{"compound": "Sc2Ta3TiFe6", "space_group": "I4mm", "method": "PET-OMat-S (machine-learned potential)", "bulk modulus B [GPa]": 168}
{"compound": "trigonal TeAsI", "space_group": "P3m1", "method": "rVV10", "bulk modulus B [GPa]": 29}
{"compound": "In3GaAlP5", "space_group": "Imm2", "method": "PBEsol", "bulk modulus B [GPa]": 74}
{"compound": "monoclinic GaAlLu2N4", "space_group": "C2/m", "method": "PBEsol", "bulk modulus B [GPa]": 206}
{"compound": "orthorhombic Zn2HgTe3", "space_group": "C222_1", "method": "Stillinger-Weber (force field)", "bulk modulus B [GPa]": 50}
{"compound": "orthorhombic Al5TaTi2", "space_group": "Pmm2", "method": "HSE06", "bulk modulus B [GPa]": 129}
{"compound": "orthorhombic In2TlMn3Ti6", "space_group": "Cmmm", "method": "PBEsol", "remark": "doubtful: it relaxed to a cell whose proportions differ from the given one's by over 8%", "bulk modulus B [GPa]": 131}
{"compound": "rhombohedral AlYH6", "space_group": "R-3m", "method": "PET-MAD-S 1.6 (machine-learned potential)", "bulk modulus B [GPa]": 60}
{"compound": "tetragonal In2Hg3ZnY6", "space_group": "I4mm", "method": "PET-OMat-S (machine-learned potential)", "bulk modulus B [GPa]": 60}
{"compound": "cubic IrMgSb", "space_group": "F-43m", "method": "PET-OMat-S (machine-learned potential)", "bulk modulus B [GPa]": 111}
{"compound": "orthorhombic Ga4Au2YCa", "space_group": "Amm2", "method": "PBEsol", "bulk modulus B [GPa]": 90}
{"compound": "hexagonal Ga3Pd2Ca", "space_group": "P6/mmm", "method": "HSE06", "bulk modulus B [GPa]": 96}
{"compound": "orthorhombic ZnSr2O3", "space_group": "Immm", "method": "rigid-ion Morse (force field)", "bulk modulus B [GPa]": 86}
{"compound": "Sc3Ru2Tl", "space_group": "P4/mmm", "method": "PET-OMAD-S (machine-learned potential)", "bulk modulus B [GPa]": 103}
{"compound": "Sc3ZnGa2", "space_group": "P4/mmm", "method": "PBEsol", "bulk modulus B [GPa]": 85}
{"compound": "Pd3Al", "space_group": "I4/mcm", "method": "PET-OMat-S (machine-learned potential)", "bulk modulus B [GPa]": 156}
{"compound": "cubic ordered Mg0.5Zn0.5Sc", "space_group": "Fm-3m", "method": "HSE06", "bulk modulus B [GPa]": 63}
{"compound": "monoclinic LuLa3N2Se2F2", "space_group": "Cm", "method": "PET-MAD-S 1.6 (machine-learned potential)", "bulk modulus B [GPa]": 67}
{"compound": "orthorhombic Ga4BSb5", "space_group": "Imm2", "method": "PBEsol", "bulk modulus B [GPa]": 58}
{"compound": "monoclinic Sn3PdSr2", "space_group": "Cm", "method": "MACE-MPA-0 (machine-learned potential)", "bulk modulus B [GPa]": 41}
{"compound": "monoclinic Na3KSiCN4", "space_group": "Cm", "method": "PET-OMat-S (machine-learned potential)", "bulk modulus B [GPa]": 32}
{"compound": "NiAg2Cu3", "space_group": "P2/m", "method": "PBEsol", "bulk modulus B [GPa]": 155}
{"compound": "tetragonal Ga2Ru2LuB", "space_group": "P4/mmm", "method": "SevenNet-l3i5 (machine-learned potential)", "bulk modulus B [GPa]": 142}
{"compound": "hexagonal BaGeSb", "space_group": "P-6m2", "method": "PBEsol", "bulk modulus B [GPa]": 39}
{"compound": "orthorhombic CrMgO4", "space_group": "Cmcm", "method": "r2SCAN", "bulk modulus B [GPa]": 73}
{"compound": "trigonal MgSrS2O8", "space_group": "P-3m1", "method": "MACE-MPA-0 (machine-learned potential)", "bulk modulus B [GPa]": 52}
{"compound": "hexagonal HfScN2", "space_group": "P6_3/mmc", "method": "PET-OMat-S (machine-learned potential)", "bulk modulus B [GPa]": 212}
{"compound": "rhombohedral ZnNaCl3", "space_group": "R-3", "method": "MACE-MPA-0 (machine-learned potential)", "bulk modulus B [GPa]": 29}
{"compound": "orthorhombic GaLa2Si2", "space_group": "Immm", "method": "PBEsol", "bulk modulus B [GPa]": 71}
{"compound": "tetragonal RuRhTa2", "space_group": "P4/mmm", "method": "PBEsol", "bulk modulus B [GPa]": 262}
{"compound": "tetragonal RuMoZr", "space_group": "I4mm", "method": "PET-OMat-S (machine-learned potential)", "bulk modulus B [GPa]": 180}
{"compound": "Ba3SrNi4Si4", "space_group": "I4mm", "method": "MACE-MPA-0 (machine-learned potential)", "bulk modulus B [GPa]": 27}